First-principles data

Within r2SCAN, tetragonal BaSmCuO2(BO3) in P4bm, #100 is found to have a formation energy per atom of -2.7 eV per atom. monoclinic barium cerium palladium oxide Ba4CePd3O12 in C2/m, #12 was studied in r2SCAN, where its electron band mass equals 10.00 mₑ.